DFT results

At the SevenNet-0 (machine-learned potential) level, Sc2In2AlN5 in No. 44 (shear strain of +4.5% between the [100] and [010] directions) shows a strain-induced change in total energy of 8.035 meV per atom and a τ of 4.932 GPa. According to WC, NbZr2O6 in No. 164 (biaxially strained by +3.6% in the (0001) plane, cell otherwise fixed) has a strain-induced change in total energy of 45.42 meV per atom and an average in-plane stress (tensile positive) of 17.29 GPa. According to GGA-PBEsol, Mn5O8 in C2/m (-3.6% uniaxial strain along [010], other dimensions held) (remark: doubtful: this method may have relaxed the cell to another structure than the given one) has a strain-induced change in total energy of 14.05 meV per atom and a uniaxial stress (+ tensile, − compressive) of -12.14 GPa. According to SevenNet-l3i5 (machine-learned potential), Ga3B2N5 in No. 119 (shear strain of +1.5% between the [001] and [110] directions) has a strain-induced change in total energy of 0.974 meV per atom and a τ of 2.267 GPa. According to GGA-PBE, Mn2ZrTiO6 in R3 (+1.5% biaxial strain in the (0001) plane) (remark: doubtful: it includes the strain energy of another functional's geometry) has a strain-induced change in total energy of -13.57 meV per atom. According to GFN1-xTB (tight binding), a 2D form of WMoS4 (in-plane uniaxial ε = +0.75%, ⊥ shortest lattice translation) has a strain-induced change in total energy of 0.494 meV per atom and an in-plane uniaxial stress (+ tensile, − compressive) of 0.685 N/m. According to PET-OMAD-S (machine-learned potential), BeLa3PS4 in P-43m (-1% biaxial strain in the (001) plane) has a strain-induced change in total energy of 1.310 meV per atom and an average in-plane stress (tensile positive) of -0.854 GPa. At the SevenNet-0 (machine-learned potential) level, WN in P63/mmc (+0.75% uniaxial strain along [1-100]) shows a strain-induced change in total energy of 0.581 meV per atom and a uniaxial stress (+ tensile, − compressive) of 2.364 GPa. According to Stillinger-Weber (force field), a sheet of W2S3Se (-1% biaxial strain in its plane) has a strain-induced change in total energy of 2.809 meV per atom and an average in-plane stress (tensile positive) of -1.596 N/m. At the rVV10 level, Ge2Sb4SeTe7 in No. 8 (ε_[010] = -0.8%, uniaxial) shows a strain-induced change in total energy of 0.328 meV per atom and a uniaxial stress (+ tensile, − compressive) of -0.412 GPa. According to GGA-PBE, pyrochlore AgTaO3 (-1.2% biaxial strain parallel to (110)) has a strain-induced change in total energy of 3.064 meV per atom and an average in-plane stress (tensile positive) of -2.737 GPa. At the Tersoff (force field) level, GeSi3 in No. 115 (biaxially strained by +3.6% in the (100) plane, cell otherwise fixed) shows a strain-induced change in total energy of 34.48 meV per atom and an average in-plane stress (tensile positive) of 6.875 GPa. At the PET-OMat-S (machine-learned potential) level, TiSiC2 in Cm (+1.2% biaxial strain in the (001) plane) shows a strain-induced change in total energy of 3.353 meV per atom and an average in-plane stress (tensile positive) of 3.760 GPa. At the GGA-PBE level, Ga3AlSb4 in Amm2 (+1% uniaxial strain along [010]) shows a strain-induced change in total energy of 0.630 meV per atom and a uniaxial stress (+ tensile, − compressive) of 0.702 GPa. According to DFT-LDA, NaCl-type NaH (biaxially strained by +2% in the (001) plane, cell otherwise fixed) has a strain-induced change in total energy of 1.972 meV per atom and an average in-plane stress (tensile positive) of 1.236 GPa. At the rigid-ion Morse (force field) level, cubic BaZrO3 in Pm-3m (+2.4% uniaxial strain along [001]) shows a strain-induced change in total energy of 8.281 meV per atom and a uniaxial stress (+ tensile, − compressive) of 7.162 GPa.